Formula, Symmetry, Case, Functional, Remark, Result
monoclinic zirconia, "P2₁/c, monoclinic", "F-Ge pair (F_O–Ge_Zr), charge -1, on the O site with 3 Zr at 2.05 to 2.16 Å", r2SCAN, such values missed their lab check, "initial-state chemical shift of the oxygen 1s binding energy for one atom 2.2 Å from the centre of the defect, referenced to the perfect lattice -0.13 eV; initial-state chemical shift of the oxygen 1s binding energy for one atom 2.3 Å from the centre of the defect, referenced to the perfect lattice -0.02 eV; initial-state chemical shift of the oxygen 1s binding energy for one atom 2.5 Å from the centre of the defect, referenced to the perfect lattice -0.62 eV; initial-state chemical shift of the oxygen 1s binding energy for one atom 2.9 Å from the centre of the defect, referenced to the perfect lattice -0.65 eV; initial-state chemical shift of the oxygen 1s binding energy for one atom 3.0 Å from the centre of the defect, referenced to the perfect lattice -0.52 eV; initial-state O 1s core-level binding-energy shift relative to the perfect crystal (single atom 3.2 Å from the defect center, lower value of the 2 inequivalent sites at that distance) -0.12 eV"
bixbyite In2O3, Ia-3, "Zr on In's site next to a vacancy of In, charge -2, on the In site with 6 O at 2.18 Å and the In site with 6 O at 2.13 to 2.23 Å", r2SCAN, such values missed their lab check, "initial-state chemical shift of the oxygen 1s binding energy for one atom 3.2 Å from the centre of the defect, referenced to the perfect lattice -0.64 eV; initial-state chemical shift of the oxygen 1s binding energy for one atom 3.7 Å from the centre of the defect, referenced to the perfect lattice -0.54 eV; O 1s binding-energy shift from the defect-free crystal in the initial-state approximation (average of 2 atoms 3.9 Å from the defect center) -1.59 eV"
rutile titanium dioxide, -, "oxygen–titanium divacancy (V_O–V_Ti), charge -2", r2SCAN, such values missed their lab check, "initial-state chemical shift of the oxygen 1s binding energy for one atom 2.1 Å from the centre of the defect, referenced to the perfect lattice -0.25 eV; O 1s binding-energy shift from the defect-free crystal in the initial-state approximation (average of 2 atoms 2.3 Å from the defect center) -0.14 eV; initial-state chemical shift of the oxygen 1s binding energy for one atom 2.5 Å from the centre of the defect, referenced to the perfect lattice -0.33 eV; O 1s binding-energy shift from the defect-free crystal in the initial-state approximation (average of 2 atoms 2.9 Å from the defect center) 0.05 eV; O 1s binding-energy shift from the defect-free crystal in the initial-state approximation (average of 2 atoms 3.0 Å from the defect center) -0.01 eV; initial-state chemical shift of the oxygen 1s binding energy for one atom 3.1 Å from the centre of the defect, referenced to the perfect lattice -0.34 eV"
cubic MgO (magnesium oxide), "Fm3̄m, cubic", "H in an interstitial position (Hᵢ), charge -1", r2SCAN, such values missed their lab check, O 1s binding-energy shift from the defect-free crystal in the initial-state approximation (average of 4 atoms 2.1 Å from the defect center) -1.20 eV; O 1s binding-energy shift from the defect-free crystal in the initial-state approximation (average of 7 atoms 3.5 Å from the defect center) -0.37 eV
monoclinic hafnium oxide, "P2₁/c, monoclinic", "C-N pair (C_O–N_O), charge +3, on the O site with 3 Hf at 2.04 to 2.14 Å", r2SCAN, such values missed their lab check, "initial-state chemical shift of the oxygen 1s binding energy for one atom 3.5 Å from the centre of the defect, referenced to the perfect lattice 0.90 eV; initial-state chemical shift of the oxygen 1s binding energy for one atom 3.6 Å from the centre of the defect, referenced to the perfect lattice 0.68 eV; initial-state chemical shift of the oxygen 1s binding energy for one atom 3.7 Å from the centre of the defect, referenced to the perfect lattice 0.90 eV; initial-state chemical shift of the oxygen 1s binding energy for one atom 3.9 Å from the centre of the defect, referenced to the perfect lattice 1.06 eV"
β-gallium oxide, "C2/m, monoclinic", "As substitutional on O (As_O), charge +1, on the O site with 3 Ga at 1.84 to 1.94 Å", r2SCAN, such values missed their lab check, "initial-state chemical shift of the oxygen 1s binding energy for one atom 1.9 Å from the centre of the defect, referenced to the perfect lattice 2.30 eV; O 1s binding-energy shift from the defect-free crystal in the initial-state approximation (average of 2 atoms 2.8 Å from the defect center) 0.01 eV; O 1s binding-energy shift from the defect-free crystal in the initial-state approximation (average of 2 atoms 3.0 Å from the defect center) 0.35 eV; O 1s binding-energy shift from the defect-free crystal in the initial-state approximation (average of 2 atoms 3.1 Å from the defect center) 0.53 eV; initial-state O 1s core-level binding energy shift relative to the pristine crystal, averaged over 2 atoms at 3.2 Å from the defect center (lower value of 2 inequivalent site types at that distance) 0.17 eV; initial-state O 1s core-level binding energy shift relative to the pristine crystal for an atom 3.2 Å from the defect center (higher value of 2 inequivalent site types at that distance) 0.73 eV"
α-alumina, "R3̄c, rhombohedral", "Cl-Si pair (Cl_O–Si_Al), charge 0", r2SCAN, such values missed their lab check, "O 1s binding-energy shift from the defect-free crystal in the initial-state approximation (average of 2 atoms 1.7 Å from the defect center) 0.87 eV; initial-state chemical shift of the oxygen 1s binding energy for one atom 2.2 Å from the centre of the defect, referenced to the perfect lattice 0.88 eV; O 1s binding-energy shift from the defect-free crystal in the initial-state approximation (average of 2 atoms 2.4 Å from the defect center) -1.12 eV; initial-state chemical shift of the oxygen 1s binding energy for one atom 2.8 Å from the centre of the defect, referenced to the perfect lattice 0.17 eV; initial-state chemical shift of the oxygen 1s binding energy for one atom 3.4 Å from the centre of the defect, referenced to the perfect lattice -0.29 eV; O 1s binding-energy shift from the defect-free crystal in the initial-state approximation (average of 2 atoms 3.7 Å from the defect center) -0.39 eV"
monoclinic InGaZnO₄ (IGZO), "P2/m, monoclinic", "missing O atom (V_O), Ga and Zn ordered in rows, charge 0, on the O site with 2 Ga at 1.88 to 2.15 Å and 2 Zn at 1.97 Å", r2SCAN, such values missed their lab check, "initial-state chemical shift of the oxygen 1s binding energy for one atom 2.5 Å from the centre of the defect, referenced to the perfect lattice 0.23 eV; O 1s binding-energy shift from the defect-free crystal in the initial-state approximation (average of 2 atoms 2.6 Å from the defect center) 0.37 eV; initial-state chemical shift of the oxygen 1s binding energy for one atom 2.9 Å from the centre of the defect, referenced to the perfect lattice -0.10 eV; O 1s binding-energy shift from the defect-free crystal in the initial-state approximation (average of 2 atoms 3.0 Å from the defect center) -0.04 eV; O 1s binding-energy shift from the defect-free crystal in the initial-state approximation (average of 2 atoms 3.1 Å from the defect center) -0.13 eV; O 1s binding-energy shift from the defect-free crystal in the initial-state approximation (average of 2 atoms 3.2 Å from the defect center) -0.01 eV"
quartz (silica), "P3₂21, trigonal", "F-Zr pair (F_O–Zr_Si), charge -1", r2SCAN, such values missed their lab check, "O 1s binding-energy shift from the defect-free crystal in the initial-state approximation (average of 2 atoms 3.4 Å from the defect center) -0.81 eV; initial-state chemical shift of the silicon 2p binding energy for one atom 3.4 Å from the centre of the defect, referenced to the perfect lattice -0.69 eV; initial-state O 1s core-level binding-energy shift relative to the perfect crystal (single atom 3.5 Å from the defect center, lower value of the 2 inequivalent sites at that distance) -1.33 eV; initial-state O 1s core-level binding energy shift relative to the pristine crystal for an atom 3.5 Å from the defect center (higher value of 2 inequivalent site types at that distance) -1.17 eV; initial-state chemical shift of the oxygen 1s binding energy for one atom 3.6 Å from the centre of the defect, referenced to the perfect lattice -0.85 eV; initial-state chemical shift of the silicon 2p binding energy for one atom 3.9 Å from the centre of the defect, referenced to the perfect lattice -0.68 eV"
rutile SnO2, P42/mnm, "F on O's site next to a vacancy of Sn, charge -3", r2SCAN, such values missed their lab check, "O 1s binding-energy shift from the defect-free crystal in the initial-state approximation (average of 2 atoms 3.8 Å from the defect center) -0.66 eV; initial-state chemical shift of the oxygen 1s binding energy for one atom 3.9 Å from the centre of the defect, referenced to the perfect lattice -0.79 eV"
cuprite (cuprous oxide), -, "Cl-vacancy pair (Cl_O–V_O), charge +1", r2SCAN, such values missed their lab check, "initial-state chemical shift of the oxygen 1s binding energy for one atom 3.5 Å from the centre of the defect, referenced to the perfect lattice 0.52 eV; initial-state chemical shift of the oxygen 1s binding energy for one atom 4.3 Å from the centre of the defect, referenced to the perfect lattice 0.18 eV; initial-state chemical shift of the oxygen 1s binding energy for one atom 4.4 Å from the centre of the defect, referenced to the perfect lattice 0.21 eV"
monoclinic ordered Hf₀.₅Zr₀.₅O₂, "Pc, monoclinic", "vacancy-H pair (V_Zr–Hᵢ), polar orthorhombic phase, Hf and Zr in alternate (001) planes, charge -3", r2SCAN, such values missed their lab check, "initial-state chemical shift of the oxygen 1s binding energy for one atom 1.5 Å from the centre of the defect, referenced to the perfect lattice 0.17 eV; initial-state chemical shift of the oxygen 1s binding energy for one atom 2.2 Å from the centre of the defect, referenced to the perfect lattice -0.97 eV; initial-state O 1s core-level binding-energy shift relative to the perfect crystal (single atom 2.5 Å from the defect center, lower value of the 2 inequivalent sites at that distance) -1.16 eV; initial-state O 1s core-level binding energy shift relative to the pristine crystal for an atom 2.5 Å from the defect center (higher value of 2 inequivalent site types at that distance) -0.92 eV; initial-state chemical shift of the oxygen 1s binding energy for one atom 2.6 Å from the centre of the defect, referenced to the perfect lattice -1.09 eV; initial-state chemical shift of the oxygen 1s binding energy for one atom 2.7 Å from the centre of the defect, referenced to the perfect lattice -1.13 eV"
A-lanthanum oxide, -, "N-vacancy pair (N_O–V_La), charge +2, on the O site with 4 La at 2.37 to 2.45 Å", r2SCAN, such values missed their lab check, "initial-state chemical shift of the oxygen 1s binding energy for one atom 3.7 Å from the centre of the defect, referenced to the perfect lattice 0.27 eV; initial-state chemical shift of the oxygen 1s binding energy for one atom 3.8 Å from the centre of the defect, referenced to the perfect lattice 0.34 eV; initial-state chemical shift of the oxygen 1s binding energy for one atom 4.0 Å from the centre of the defect, referenced to the perfect lattice -0.13 eV; initial-state chemical shift of the oxygen 1s binding energy for one atom 4.1 Å from the centre of the defect, referenced to the perfect lattice 0.25 eV; initial-state chemical shift of the oxygen 1s binding energy for one atom 4.4 Å from the centre of the defect, referenced to the perfect lattice 0.35 eV; initial-state chemical shift of the oxygen 1s binding energy for one atom 5.5 Å from the centre of the defect, referenced to the perfect lattice 0.40 eV"
B4 zinc oxide, -, "Na-vacancy pair (Na_Zn–V_O), charge -1", r2SCAN, such values missed their lab check, "initial-state O 1s core-level binding energy shift relative to the pristine crystal, averaged over 2 atoms at 2.7 Å from the defect center (lower value of 2 inequivalent site types at that distance) -1.21 eV; initial-state O 1s core-level binding energy shift relative to the pristine crystal for an atom 2.7 Å from the defect center (higher value of 2 inequivalent site types at that distance) -1.11 eV; initial-state chemical shift of the oxygen 1s binding energy for one atom 2.9 Å from the centre of the defect, referenced to the perfect lattice -0.33 eV; O 1s binding-energy shift from the defect-free crystal in the initial-state approximation (average of 4 atoms 3.3 Å from the defect center) -0.34 eV; O 1s binding-energy shift from the defect-free crystal in the initial-state approximation (average of 2 atoms 3.8 Å from the defect center) -0.35 eV"
zircon (ZrSiO₄), -, "H in an interstitial position (Hᵢ), charge +1", r2SCAN, such values missed their lab check, "initial-state chemical shift of the oxygen 1s binding energy for one atom 1.0 Å from the centre of the defect, referenced to the perfect lattice 2.28 eV; initial-state chemical shift of the oxygen 1s binding energy for one atom 1.9 Å from the centre of the defect, referenced to the perfect lattice 0.54 eV; initial-state chemical shift of the oxygen 1s binding energy for one atom 2.3 Å from the centre of the defect, referenced to the perfect lattice 0.37 eV; O 1s binding-energy shift from the defect-free crystal in the initial-state approximation (average of 2 atoms 2.4 Å from the defect center) 0.30 eV; initial-state chemical shift of the oxygen 1s binding energy for one atom 2.5 Å from the centre of the defect, referenced to the perfect lattice 0.43 eV; initial-state O 1s core-level binding-energy shift relative to the perfect crystal (single atom 2.9 Å from the defect center, lower value of the 2 inequivalent sites at that distance) 0.33 eV"
rhombohedral perovskite lanthanum aluminate, -, "missing O atom (V_O), charge +2", r2SCAN, such values missed their lab check, O 1s binding-energy shift from the defect-free crystal in the initial-state approximation (average of 4 atoms 2.5 Å from the defect center) 0.52 eV; O 1s binding-energy shift from the defect-free crystal in the initial-state approximation (average of 4 atoms 2.6 Å from the defect center) 0.46 eV; O 1s binding-energy shift from the defect-free crystal in the initial-state approximation (average of 2 atoms 3.6 Å from the defect center) 0.14 eV; O 1s binding-energy shift from the defect-free crystal in the initial-state approximation (average of 2 atoms 3.8 Å from the defect center) 0.53 eV
wurtzite beryllium oxide, -, "oxygen divacancy (V_O–V_O), charge 0", r2SCAN, such values missed their lab check, "O 1s binding-energy shift from the defect-free crystal in the initial-state approximation (average of 2 atoms 2.3 Å from the defect center) 0.08 eV; initial-state chemical shift of the oxygen 1s binding energy for one atom 3.3 Å from the centre of the defect, referenced to the perfect lattice -0.05 eV; initial-state chemical shift of the oxygen 1s binding energy for one atom 3.4 Å from the centre of the defect, referenced to the perfect lattice 0.08 eV; initial-state chemical shift of the oxygen 1s binding energy for one atom 3.5 Å from the centre of the defect, referenced to the perfect lattice 0.02 eV; O 1s binding-energy shift from the defect-free crystal in the initial-state approximation (average of 4 atoms 3.9 Å from the defect center) 0.06 eV"